DFT results

Compound, Space group, System, Method, Remark, Result
SnGePb6, "P-42m, tetragonal", -, DFT-r2SCAN, -, formation energy from the elements 0.2 eV atom⁻¹
TiCdTl2O4, "I-4, tetragonal", -, BEEF-vdW, -, calculated band-gap energy 2.2 eV
Sr5N2S2, C2/m, "(100) surface, 11.3 Å film", r2SCAN+D3(BJ)+SOC, doubtful: it includes the strain energy of another functional's geometry, surface energy γ 0.6 J m⁻²
Sn4ZnPd3La2, "C222, orthorhombic", "Ag substitutional on Pd (5-fold site), 1 of 9 replaced", DFT-HSE06, -, electronic DOS in a window of about ±0.4 eV centered on the Fermi energy 0.348 states/eV per atom
CuCoTi2, "Fm-3m, cubic", "(1 1 0) face, 4.2 Å slab", DFT-r2SCAN, -, E_vac − EF 4.0 eV
BaSrSi, Pnma, "(100) surface, 8.4 Å film", DFT-r2SCAN, -, ionization potential 1.9 eV
Nb3VO10, Pm, -, r2SCAN+D3(BJ), -, excess enthalpy over a mechanical mixture of P21/m V2O5 and P21/m Nb2O5 27.45 meV/atom
Zn4Mg2GeO8, "I4/mmm, tetragonal", -, PBE0, doubtful: it includes the strain energy of another functional's geometry, excess enthalpy over a mechanical mixture of Fm-3m Mg6GeO8 and Fm-3m Zn6GeO8 -2.408 meV/atom
CdZn2S3, Imm2, "(100) surface, 5.8 Å film", DFT-r2SCAN, -, calculated band-gap energy 2.6 eV
Al2ZnBa, "R-3m, rhombohedral", -, DFT-PBEsol, without LO-TO splitting, ω_max(Γ) 255 cm-1
ZnNiPtHf, "I-4m2, tetragonal", "neutral Ni on the Pt site, 32-atom supercell", HSE12, -, electronic DOS in a window of about ±0.4 eV centered on the Fermi energy 0.250 states/eV per atom
Al5AgCo4, "P4/mmm, tetragonal", "(1 1 0) face, 8.0 Å slab", HISS, -, calculated band-gap energy 0.0 eV
HfZnLaAs3, "P21/m, monoclinic", "neutral Zn on the As site (next to 1 Hf, 2 La and 3 Zn), 24-atom cell, μi = μi(pure element)", optB88-vdW, doubtful: it includes the strain energy of another functional's geometry, defect formation enthalpy ΔHf 1.8 eV
HgCd2SSe2, "Cmc21, orthorhombic", "(0 1 0) face, 3.7 Å slab", DFT-r2SCAN, -, CBM depth below vacuum 3.9 eV
Mn4ZnGaC2, P-6m2, "(11-20) surface, 5.7 Å film", BEEF-vdW, doubtful: it includes the strain energy of another functional's geometry, surface energy γ 2.0 J m⁻²
Cu2GeS3, Imm2, -, DFT-HSE06, -, electronic DOS in a window of about ±0.4 eV centered on the Fermi energy 0.016 states/eV per atom